First-principles data

LAK on r²SCAN geometries predicts that a Zn atom (bonded to 4 O; 3.97 Å from the defect) at an O vacancy holding two H (charge 0; as two H on metals; the missing O was bonded to 3 In and 1 Zn; nearest metals In at 2.0 Å, In at 2.1 Å, Zn at 2.5 Å, In at 2.6 Å and Zn at 3.2 Å) in In-Ga-Zn oxide (amorphous, 2:1:3 metal atomic ratio) (remark: such values missed their lab check; a learned potential made the glass) has a ⁶⁷Zn NMR quadrupolar coupling parameter C_Q of -26.4 MHz.
r²SCAN+rVV10 gives the etch step *Zn + *OH + HF(g) + HF(g) → *Zn-F + HF(g) + H2O(g) (HF turning OH into H2O, with a second HF as the proton's relay) on wurtzite ZnO(0001) surface bearing 5.6 bridging OH groups per nm² (simulation box with 1.08 nm² in-plane area) (remark: not checked against measurements; a higher saddle may lie on the way; the polar slab has an unscreened field; the product is barely a minimum; the saddle covers only a later part of the step; the saddle covers only part of the step) a reverse barrier from the adsorbed products of 0.00 eV.
rev-vdW-DF2 predicts that Al(Me-amd)(CH3)2 adsorbed on Al/Cu-terminated θ-CuAl2(101) (Me-amd: N,N'-dimethylacetamidinate) (remark: this method missed its lab check on binding energies) has a harmonic Gibbs free energy of adsorption at 10 Pa and 200 °C of 0.19 eV, a harmonic Gibbs free energy of adsorption at 10 Pa and 300 °C of 0.50 eV and a harmonic Gibbs free energy of adsorption at 10 Pa and 400 °C of 0.81 eV.
r²SCAN+rVV10 predicts that a zero-bias junction of w-Zn0.67Mg0.33O(0001) with C-terminated TaC(111) on both sides (ferroelectric: 8 cation layers, single domain, ordering: zigzag minority-cation chains, electrodes: rock-salt TaC strained to the ferroelectric, interfaces: abrupt) (remark: not checked against measurements) has a minor principal strain imposed on the electrode to fit the film (positive in tension) of 2.8 % and a maximum principal strain of the electrode matched to the film (tensile positive) of 2.8 %.
DFT-HSE06 predicts that Si_Al defect near the interface between amorphous Al2O3 and the amorphous InGaZn4O7 beneath it (within a-Al2O3, 2.0 Å beyond interface 1, first shell of 4 O) (remark: one site in one model) has a M_tot (spin) for charge state +1 of 0.00 μB, a Si–O bond length, the shortest bond of the Si atom, in charge state +1 of 1.585 angstrom and a Q(Si) from IAO analysis, charge state +1 of 1.75 e.
HISS gives Al on Hf's site in HfZrO4 (Pc) (net spin 2 μB at charge +1 and 1 μB at charge 0) (remark: the same atoms are lower as another defect; the host itself traps this carrier about as well; this method missed its lab check) a (0/1+) defect level above the top of the valence band of 1.02 eV and a (0/1+) defect level below the bottom of the conduction band of 5.47 eV.
HSE06 ΔSCF on r²SCAN geometries predicts that an O atom (neighbours Zn at 1.93 Å (which has 4 O), In at 2.09 Å (6 O), In at 2.13 Å (5 O); 2.51 Å from the defect) at an O vacancy with one H 2.6 Å away (charge -1; as H on metal; the missing O was bonded to 2 In and 2 Zn; the metals nearest to the vacant site are Zn at 1.6 Å, In at 1.9 Å, In at 2.1 Å, Zn at 2.5 Å and Zn at 3.5 Å) in amorphous In-Ga-Zn oxide (In:Ga:Zn = 2:1:1) (remark: not checked against measurements; a learned potential made the glass; metals trap two of the electrons, and in HSE06 such forms are almost never as stable as charge +1; without the cell's charged background, about 0.2 eV higher per unit of positive charge) has an O 1s BE shift vs. mean O BE of the defect-free film of -0.67 eV.
DFT-r2SCAN gives an O atom (neighbours Ga at 1.91 Å (which has 4 O), Zn at 2.00 Å (3 O), In at 2.13 Å (5 O); 2.35 Å from the defect) at an O vacancy with one H 3.7 Å away (charge -1; as H on metal; the missing O was bonded to 1 In, 1 Ga and 2 Zn; the metals nearest to the vacant site are Zn at 1.6 Å, In at 2.0 Å, In at 2.2 Å, Zn at 2.3 Å and Ga at 3.0 Å) in In-Ga-Zn oxide (amorphous, 4:2:3 metal atomic ratio) (remark: not checked against measurements; a learned potential made the glass; it may ionize in a larger cell; metals trap two of the electrons, and in HSE06 such forms are almost never as stable as charge +1; without the cell's charged background, about 0.2 eV higher per unit of positive charge; with the core hole its sign may differ) an initial-state oxygen 1s core-electron binding energy minus its mean value in the film without defects of -0.11 eV and an O 1s binding energy shift in the initial-state approximation, relative to the same atom without the defect of -0.95 eV.
r²SCAN on HSE06 geometries predicts that a defect pair of a beryllium-on-gallium substitution and a chlorine-on-oxygen substitution (Be_{Ga}–Cl_{O}) in beta-Ga2O3 (C2/m) (charge +1, spin 1/2, on the Ga site with 4 O at a mean 1.84 Å and the O site with 3 Ga at a mean 1.91 Å, about C1 symmetry, nucleus: Ga with 4 O at 1.82 to 1.94 Å, 1.94 Å from the atom with the most spin) (remark: the isotropic part lacks core polarization; in a test radical the isotropic part was over 25% off the all-electron value) has a gallium-69 contact hyperfine constant of -60.3 MHz and a ⁶⁹Ga anisotropic hyperfine parameter b (A∥ = a + 2b) of 1.23 MHz.
RPBE gives boundary diffusion of Zr in hcp Ru along the (10-11)[1-210] symmetric tilt boundary (remark: the same calculation in r2SCAN missed its lab check) a migration energy of the Zr–vacancy pair on Ru sites along [1-210] of 1.96 eV and a migration energy of the Zr–vacancy pair on Ru sites along [10-1-2] of 2.78 eV.
r²SCAN molecular dynamics gives the recoil ejection of O from the surface of initially bare Al(110), then modified (added O: 8.9 per nm²) (kick along the outward normal to the O atom, which has 2 O-Al bonds to the surface and is outermost, 0.90 nm² cell at 0 K) (remark: this method missed its lab check on differences between elements' cohesive energies) a min. recoil energy required for ejection of 10.7 eV and a minimum recoil energy for ejection over the removal energy at frozen geometry of 1.24.
optB88-vdW//rev-vdW-DF2 gives the transformation of surface-bound Ta(CH3O)5(NH3) into surface-bound Ta(CH3OH)(CH3O)4(NH2) on the nitrogen-terminated (10-11) face of epsilon-TaN (remark: this method puts whole depositions too far uphill) a reaction energy relative to isolated adsorbed species, without coadsorbate interactions of 0.59 eV.